First-principles data

* Y2Zn6Ge3 (space group P-62m), (10-10) surface, 19.4 Å film: r2SCAN computed band gap Eg 0.00 eV
* Zr₂RhAu₆ (space group No. 12), (010) slab, 3.8 Å thick film: HSE06 computed band gap Eg 0.00 eV
* Au3In3Sn (space group R-3), (11-20) surface, 8.2 Å film: HSE06 computed band gap Eg 0.00 eV
* Sc2TlInSe4 (space group P2/m): LDA computed band gap Eg 0.33 eV
* UBi₂O₆ (space group No. 164), (11-20) slab, 7.8 Å thick film: HSE06 computed band gap Eg 2.84 eV
* Mg₄GaSn (space group No. 123), (101) slab, 11.4 Å thick film: r2SCAN computed band gap Eg 0.00 eV
* VAgAl₂ (space group No. 123), (110) slab, 9.7 Å thick film: r2SCAN computed band gap Eg 0.00 eV
* CaIn₃Bi₂ (space group No. 15): HSE12 computed band gap Eg 0.00 eV
* AuAg₄In, thin film exposing the (100) face, roughly 13 angstroms thick, using the ordered phase's crystallographic axes, outermost silver atoms replaced by nickel: r2SCAN computed band gap Eg 0.00 eV
* RhPdZnAl (space group No. 99): BLYP computed band gap Eg 0.00 eV
* Fe₂Ir (space group No. 12), (001) slab, 5.8 Å thick film: HSE06 computed band gap Eg 0.00 eV
* La₂AgIn₃ (space group No. 156), (11-20) slab, 4.9 Å thick film: HSE06 computed band gap Eg 0.00 eV